[r²SCAN] CaAlSi in C2/m: enthalpy of formation = -0.40 eV per atom
[r²SCAN] Na2Co2Al2O7 in P-31m: enthalpy of formation = -2.17 eV per atom
[r2SCAN+rVV10] RbAuSe2 in P4/mbm: enthalpy of formation = -0.69 eV per atom
[r2SCAN+rVV10] Sr2AlOsO6 in C2: enthalpy of formation = -2.67 eV per atom
[r²SCAN] Na2LiRu2P2 in I4/mmm: enthalpy of formation = -0.53 eV per atom
[r2SCANh] LuCd2TaO6 in R3: enthalpy of formation = -2.60 eV per atom
[r2SCAN+U] MnTcI3Br3 in P1: enthalpy of formation = -0.67 eV per atom
[r²SCAN] Co2InSe4 in P-42m: enthalpy of formation = -0.37 eV per atom
[GGA-PBE] CaCrF5 in C2/c: enthalpy of formation = -3.21 eV per atom
[r2SCAN+rVV10] K3InBr4 in Pm-3m: enthalpy of formation = -1.66 eV per atom
[vdW-DF3-opt2] LiCdCl3 in R-3m: enthalpy of formation = -1.42 eV per atom
[r²SCAN] KPbVO4 in Pnma: enthalpy of formation = -2.23 eV per atom